clean InP(110), reaction SiH3(NiPr2) → SiH3* + NiPr2* (dissociative adsorption), 1.47 nm² cell by HSE06-D3(BJ)//r2SCAN+rVV10 (remark: not checked against measurements) → adsorption energy before reaction (negative if bound) -1.04 eV, reaction energy (from the separated reactants to the product) -0.64 eV, reaction energy (from the separated reactants to the product, at the best site found) -0.75 eV
α-cristobalite SiO$_2$(101) terminated by 4.9 non-geminal single silanol groups per nm², reaction O-AlEt2* + O3 → O-AlEt(OOOEt)* (oxidant's insertion; following O-H* + AlEt3 → O-AlEt2* + C2H6; the grafted Al is bonded to one O and one OH of the surface), 1.63 nm² cell by r2SCAN+rVV10 (remark: not checked against measurements; an electron probably moves on adsorption; the surface has already gained unpaired spins) → adsorption energy before reaction (negative if bound) -1.60 eV
bare AlN(10$\bar{1}$0), reaction Al(CH3)3(g) → Al(CH3)2* + CH3* (dissociative adsorption; Al(CH3)2 goes to the N atom and CH3 to the Al atom) at two top atoms that face each other across a trough (bare Al and bare N), 1.23 nm² cell by rev-vdW-DF2//r2SCAN+rVV10 (remark: not checked against measurements) → adsorption energy before reaction (negative if bound) -2.71 eV, reaction energy (from the separated reactants to the product) -3.03 eV
fluorinated monoclinic ZrO$_2$($\bar{1}$11) surface at a F coverage of 18.0 nm⁻², ligand transfer F* + SOCl2 → Cl* + SOFCl, which hands Cl to a top Zr atom (originally bonded to 5 F and 3 O), 1.33 nm² cell by r2SCAN+rVV10 (remark: not checked against measurements; the starting site has a lower form; the surface is metastable, as it has a lower form) → adsorption energy before reaction (negative if bound) -0.71 eV
α-AlF$_3$(01$\bar{1}$2) with one extra AlF$_3$ formula unit, ligand transfer F* + SOCl2 → Cl* + SOFCl, which hands Cl to the added Al atom (originally bonded to 5 F), 1.92 nm² cell by HSE06-D3(BJ)//r2SCAN+rVV10 (remark: not checked against measurements) → adsorption energy before reaction (negative if bound) -1.46 eV, reaction energy (from the separated reactants to the separated products) 0.43 eV, reaction energy (from the separated reactants to the adsorbed products, before desorption) -0.93 eV, desorption energy of the gaseous product 1.36 eV, reaction energy (from the separated reactants to the separated products, in the surface's lowest form found) 0.21 eV
Ge(111), with one H on each top Ge atom, etch step (*Ge)GeCl3 + HF(g) → *GeH + GeCl3F(g) (HF breaking the last Ge-Ge back bond), 1.25 nm² cell by rev-vdW-DF2//r2SCAN+rVV10 (remark: not checked against measurements) → adsorption energy before reaction (negative if bound) -0.25 eV, reaction energy (from the separated reactants to the separated products) 0.63 eV, reaction energy (from the separated reactants to the adsorbed products, before desorption) 0.37 eV, desorption energy of the gaseous product 0.25 eV
diamond (110) (H-terminated apart from the reacting site), reaction SiH2(g) → SiH2* (addition to dangling bonds; the Si atom bridges the two sites) at two bonded surface atoms (bare C and bare C), 1.07 nm² cell by HSE06-D3(BJ)//r2SCAN+rVV10 (remark: not checked against measurements; a structure isn't fully relaxed; one of the step's bonds has already formed) → adsorption energy before reaction (negative if bound) -2.33 eV
Si(100)-(2×1) with a monolayer of hydrogen (one H on every dimerized Si), reaction Si-H* + Ti(NMe2)4 → Si-NMe2* + TiH(NMe2)3 (ligand's swap with surface hydrogen), 1.18 nm² cell by HSE06-D3(BJ)//r2SCAN+rVV10 (remark: not checked against measurements) → adsorption energy before reaction (negative if bound) -0.77 eV, reaction energy (from the separated reactants to the separated products) 0.40 eV, reaction energy (from the separated reactants to the adsorbed products, before desorption) -0.31 eV, desorption energy of the gaseous product 0.70 eV
β-Si3N4(0001) with 6.0 NH2 and 6.0 NH per nm², reaction N-H* + Sn(tBu)(NMe2)3 → N-Sn(tBu)(NMe2)2* + HNMe2 (first ligand exchange), 1.50 nm² cell by r2SCAN+rVV10 (remark: not checked against measurements) → adsorption energy before reaction (negative if bound) -1.03 eV, reaction energy (from the separated reactants to the separated products) -0.72 eV, reaction energy (from the separated reactants to the adsorbed products, before desorption) -0.09 eV
otherwise H-covered Ge(001)-2×1, reaction Si3H8(g) → Si2H5* + SiH3* (dissociative adsorption; Si2H5 goes to the Ge atom and SiH3 to the Sn atom) at the two atoms of one dimer (bare Ge and bare Sn), 2.56 nm² cell by RPBE//r2SCAN+rVV10 (remark: not checked against measurements) → adsorption energy before reaction (negative if bound) 0.23 eV, reaction energy (from the separated reactants to the product, at the best site found) -0.78 eV
α-Al$_2$O$_3$(0001) hydroxylated to 15.3 bridging OH/nm², reaction O-InMe2* + H2O → O-InMe(OH)* + CH4 (co-reactant's ligand exchange; following O-H* + InMe3 → O-InMe2* + CH4; the grafted In is bonded to one O and one OH of the surface), 1.37 nm² cell by rev-vdW-DF2//r2SCAN+rVV10 (remark: not checked against measurements) → adsorption energy before reaction (negative if bound) -0.69 eV, reaction energy (from the separated reactants to the separated products) -0.76 eV, reaction energy (from the separated reactants to the separated products, at the best site found) -1.13 eV, reaction energy (from the separated reactants to the adsorbed products, before desorption) -0.95 eV, desorption energy of the gaseous product 0.19 eV
hydroxylated β-Ga$_2$O$_3$ substrate, (010) face, OH site density 5.8 nm^-2 (terminal) and 5.8 nm^-2 (bridging), reaction O-GaEt2* + H2O2 → O-GaEt(OEt)* + H2O (oxidant's insertion; following O-H* + GaEt3 → O-GaEt2* + C2H6; the grafted Ga is bonded to one O and one OH of the surface), 1.37 nm² cell by ωB97M-V//r2SCAN+rVV10 (remark: not checked against measurements) → adsorption energy before reaction (negative if bound) -1.12 eV, reaction energy (from the separated reactants to the separated products) -4.36 eV, reaction energy (from the separated reactants to the separated products, at the best site found) -4.50 eV, reaction energy (from the separated reactants to the adsorbed products, before desorption) -4.95 eV, desorption energy of the gaseous product 0.59 eV
ScF$_3$(100) surface at its five-coordinated site, ligand transfer F* + Al(CH3)3 → CH3* + AlF(CH3)2, which hands CH3 to a top Sc atom (originally bonded to 5 F; already with 1 CH3 in place of as many F), 1.62 nm² cell by HSE06-D3(BJ)//r2SCAN+rVV10 (remark: not checked against measurements) → adsorption energy before reaction (negative if bound) -1.79 eV, reaction energy (from the separated reactants to the separated products) 1.40 eV, reaction energy (from the separated reactants to the adsorbed products, before desorption) -0.73 eV, desorption energy of the gaseous product 2.13 eV
GaN (10$\bar{1}$0) surface, otherwise clean, reaction B(C2H5)3(g) + NH2* → NH(B(C2H5)2)* + C2H6(g) (exchange with a surface group; the two bonds swap partners) at a surface Ga atom, a neighbouring N bears H, 1.32 nm² cell by r2SCAN+rVV10 (remark: not checked against measurements) → adsorption energy before reaction (negative if bound) -1.70 eV, reaction energy (from the separated reactants to the separated products) -1.62 eV, reaction energy (from the separated reactants to the adsorbed products, before desorption) -2.09 eV, desorption energy of the gaseous product 0.47 eV
bare W(110), etch step CF4(g) → CF2 (on 1 W) + 2 F (each on 1 W) (CF4 breaking its C-F bond), 1.13 nm² cell by RPBE//r2SCAN+rVV10 (remark: not checked against measurements) → adsorption energy before reaction (negative if bound) 0.14 eV, reaction energy (from the separated reactants to the product) -1.90 eV
adsorbate-free GaAs(110) at an in-plane lattice strain of −1.5%, reaction PH3(g) → PH2* + H* (dissociative adsorption; PH2 goes to the Ga atom and H to the As atom) at two bonded surface atoms (bare Ga and bare As), 1.31 nm² cell by rev-vdW-DF2//r2SCAN+rVV10 (remark: not checked against measurements) → adsorption energy before reaction (negative if bound) -0.65 eV, reaction energy (from the separated reactants to the product) -0.36 eV
adsorbate-free Ta(110), reaction AlMe3 → AlMe2* + Me* (dissociative adsorption), 1.23 nm² cell by RPBE//r2SCAN+rVV10 (remark: not checked against measurements) → adsorption energy before reaction (negative if bound) -0.78 eV, reaction energy (from the separated reactants to the product) -1.34 eV, reaction energy (from the separated reactants to the product, at the best site found) -1.44 eV
bare GaP(110), etch step *Ga + *PH2 + HBr(g) → *Ga-Br + PH3(g) (HBr turning PH2 into PH3; once the site has reacted with 2 HBr), 1.25 nm² cell by ωB97M-V//r2SCAN+rVV10 (remark: not checked against measurements) → adsorption energy before reaction (negative if bound) -0.43 eV, reaction energy (from the separated reactants to the separated products) 0.49 eV, reaction energy (from the separated reactants to the separated products, at the best site found) -0.96 eV, reaction energy (from the separated reactants to the adsorbed products, before desorption) -0.52 eV
Cl-terminated Si$_{0.5}$Ge$_{0.5}$(100)-(2×1) with one Cl per dimer atom, etch step (*Si)2SiCl2 + HCl(g) → (*Si)SiCl3 + *SiH (HCl breaking the Si-Si back bond; once the site has reacted with 1 Cl2), at the Si that starts bonded to Cl at 2.04, Cl at 2.06, Si at 2.33 and Si at 2.33 Å, whose 2.33 Å bond breaks, 1.22 nm² cell by r2SCAN+rVV10 (remark: not checked against measurements; includes the strain of a crowded layer; one random arrangement of the alloy) → adsorption energy before reaction (negative if bound) -0.18 eV, reaction energy (from the separated reactants to the product) -0.81 eV, reaction energy (from the separated reactants to the product, at the best site found) -1.10 eV
H-covered 3C-SiC(001)(2×1), reaction CH4(g) + H* → CH3* + H2(g) (exchange with a surface group; the two bonds swap partners) at a surface Si atom, 1.52 nm² cell by RPBE//r2SCAN+rVV10 (remark: not checked against measurements) → adsorption energy before reaction (negative if bound) 0.06 eV, reaction energy (from the separated reactants to the separated products) 0.62 eV, reaction energy (from the separated reactants to the adsorbed products, before desorption) 0.63 eV, desorption energy of the gaseous product -0.01 eV
bare TiO$_2$-terminated tetragonal SrTiO$_3$(001), etch step *TiBr + HBr(g) → *TiBr-Br + H (on 1 O) (HBr splitting its H-Br bond; once the site has reacted with 1 HBr), 1.21 nm² cell by RPBE//r2SCAN+rVV10 (remark: not checked against measurements) → adsorption energy before reaction (negative if bound) -0.04 eV
otherwise clean AlSb(110), reaction AsH2C(CH3)3(g) + CH3* → AsHC(CH3)3* + CH4(g) (exchange with a surface group; the molecule's H atom bonds to the surface group's C atom, and the rest of the molecule stays on the surface) at a surface Al atom, a neighbouring Sb bears H, 1.61 nm² cell by rev-vdW-DF2//r2SCAN+rVV10 (remark: not checked against measurements) → adsorption energy before reaction (negative if bound) -1.05 eV, reaction energy (from the separated reactants to the separated products) -0.82 eV, reaction energy (from the separated reactants to the adsorbed products, before desorption) -1.00 eV, desorption energy of the gaseous product 0.19 eV
adsorbate-free Pt(111), reaction NH3 → NH2* + H* (dissociative adsorption), 1.07 nm² cell by RPBE//r2SCAN+rVV10 (remark: not checked against measurements; its electronic state is in doubt) → adsorption energy before reaction (negative if bound) -0.58 eV, reaction energy (from the separated reactants to the product) 0.65 eV, reaction energy (from the separated reactants to the product, at the best site found) 0.22 eV